First-principles data

Calculations on a surface O atom (bonded to H and Zn, and to Al of the adsorbate; donating an H bond to O; 0.6 Å above the adsorbate-free surface's top heavy atom) beside reacted AlEt3 (split into C4H10Al (on O) and C2H5 (on Zn)) on hydroxylated wurtzite ZnO(0001), with 5.6 bridging OH per nm² (coverage 0.92 per nm²) with r2SCAN ΔSCF on r2SCAN+rVV10 geometries (remark: its lab check passed, but had no case like this; the slab has an unscreened polarization field; other products may be lower) yield a final-state (screening) part of the O 1s shift (relative to the substrate's own line) of 1.32 eV.